First-principles data

We ran r²SCAN on TaNbW4 (Cmmm) ((1,1) superlattice) and found that its enthalpy of formation is -0.06 eV per atom. We ran PBEsol on GeSiO4 (Pmn2_1) and found that its enthalpy of formation is -2.25 eV per atom. When a sheet of MoTe2 is calculated with rev-vdW-DF2, the enthalpy of formation is -0.17 eV per atom. We ran SevenNet-0 (machine-learned potential) on Li2NbBiO6 (R-3) (1 + 1 superlattice) and found that its enthalpy of formation is -1.83 eV per atom. When ZrWN2 (P-6m2) is calculated with revPBE (remark: doubtful: it includes the strain energy of another functional's geometry), the enthalpy of formation is -0.73 eV per atom. When Ta4NbVN6 (P-6) (1 + 1 superlattice) is calculated with PBEsol, the enthalpy of formation is -1.34 eV per atom. We ran PBEsol on SnC (tin carbide) (P6_3mc) (remark: doubtful: it includes the strain energy of another functional's geometry) and found that its enthalpy of formation is 0.75 eV per atom. We ran PBE+D3(BJ) on Hf2S2TeSe (P3m1) ((1,1) superlattice) and found that its enthalpy of formation is -1.38 eV per atom. We ran PBE+D3(BJ)-ATM on TiWO4 (P-42_1m) ((2,2) superlattice) and found that its enthalpy of formation is -2.43 eV per atom. We ran SevenNet-l3i5 (machine-learned potential) on BaAs2 (P6/mmm) and found that its enthalpy of formation is -0.73 eV per atom. We ran LDA on AgCuSn (I4/mmm) (remark: doubtful: it includes the strain energy of another functional's geometry) and found that its enthalpy of formation is 0.04 eV per atom. We ran PBE on PdIrCo2Si4 (Pm) ((2,2) superlattice) and found that its enthalpy of formation is -0.58 eV per atom. When Zn2SnSiO6 (R3) is calculated with PBE (remark: doubtful: it includes the strain energy of another functional's geometry), the enthalpy of formation is -1.72 eV per atom. When In2PSb (P-4m2) is calculated with PET-MAD-S 1.6 (machine-learned potential), the enthalpy of formation is -0.25 eV per atom. We ran r²SCAN on PrSbTe (P4/nmm) (remark: doubtful: the cell isn't fully relaxed) and found that its enthalpy of formation is -1.49 eV per atom. When H2Cd2O2BrCl (P3m1) ((3,3) superlattice) is calculated with LDA (remark: doubtful: it includes the strain energy of another functional's geometry), the enthalpy of formation is -1.28 eV per atom.